Calculated properties

r²SCAN with the RPA's correction predicts that a neutral missing oxygen atom (VO) in Ca₂Zr₃O₈ (C2/m, No. 12) has a RPA-corrected E_f(V_O) of 7.09 eV.
r²SCAN with the RPA's correction gives a neutral missing oxygen atom (VO) in orthorhombic calcium titanate a RPA-corrected E_f(V_O) of 5.84 eV.